Simulation summary

| compound | space group | measured | method | result |
|---|---|---|---|---|
| Sn2Pd3Te2 | No. 14 | - | r2SCAN meta-GGA | density of states at the Fermi energy 0.36 per eV per atom |
| K2WF6 | C2/m | - | r2SCAN+U | maximum integrated spin magnetization within an atomic sphere 0.92 Bohr magnetons |
| AgCrO2F2 | P21/m | - | r2SCAN+U shifted to the HSE06 gap | n(0) 2.50; ε∞ 6.25; real part of the complex refractive index at 589 nm 3.43; optical anisotropy Δn in the long-wavelength limit 1.120; 589 nm birefringence 2.411; direct-transition absorption onset at α = 1 × 10⁴ cm⁻¹ 1.90 eV |
| Al5Ca3 | No. 194 | - | r2SCAN meta-GGA | real part of the relative permittivity at 633 nm -0.18; imaginary permittivity ε″ at 633 nm 21 |
| InCuZrHf | No. 99 | - | r2SCAN meta-GGA | optical absorption per unit volume of a small spherical particle in water between 400 and 700 nm 18 μm²/μm³; optical absorption per unit volume of a small spherical particle in water between 700 and 1350 nm 5.1 μm²/μm³ |
| Tl2InVCl6 | P-1 | - | r2SCAN+U+rVV10 | thallium electric field gradient (Vzz) 1.11 ×10²¹ V/m²; Tl-site field-gradient asymmetry parameter 0.69; indium electric field gradient (Vzz) 3.24 ×10²¹ V/m²; In-site field-gradient asymmetry parameter 0.05; unsigned quadrupole coupling constant (QCC) of In 60.5 MHz; maximum indium nuclear quadrupole resonance (NQR) frequency 10.1 MHz |
| Ru5V3 | No. 65 | - | r2SCAN meta-GGA | bulk modulus 282 GPa |
| BaAs2P | No. 12 | - | r2SCAN+rVV10 | shear modulus G 24.6 GPa; modulus of elasticity 62.3 GPa; Poisson's ratio 0.27; calculated density 4.95 g cm⁻³; bulk modulus 43.9 GPa; universal elastic anisotropy (AU) 0.30 |
| C6H12Cl2MnN4O2 | No. 14 | - | r2SCAN+rVV10 | bulk modulus 17 GPa |
| In (indium metal) | No. 70 | In (tetragonal, I4/mmm): bulk modulus = 41.1 GPa (298 K) | r2SCAN meta-GGA | bulk modulus 42 GPa |
| Sn3GaSr2 | No. 8 | - | r2SCAN meta-GGA | real part of the relative permittivity at 633 nm 6.4; imaginary permittivity ε″ at 633 nm 24 |
| Rh2CsF7 | No. 15 | - | r2SCAN meta-GGA | energy above the ground-state hull 12 meV/atom; E_coh per atom 3.85 eV atom⁻¹; calculated density 5.31 g cm⁻³ |
| MgMnPt2 | P4/mmm | - | r2SCAN meta-GGA | maximum integrated spin magnetization within an atomic sphere 4.09 Bohr magnetons |
| Zn3VZr4 | No. 123 | - | r2SCAN meta-GGA | ρλ figure of merit along the worst transport axis 73.2 ×10⁻¹⁶ Ω m² |
| Pd(NO3)2 (palladous nitrate) | No. 14 | - | r2SCAN+rVV10 | electron effective mass m* (in-plane) 7.9 mₑ; electron density-of-states effective mass 17 mₑ; effective density of states at the conduction band edge at 300 K 1.8e+21 per cm³; gap to the next-higher conduction band 0.00 eV; effective hole mass 4.3 mₑ; intralayer hole effective mass 3.0 mₑ |
| AgSr2Cl6 | No. 14 | - | HSE06 hybrid DFT | calculated direct gap Eg^dir 1.64 eV |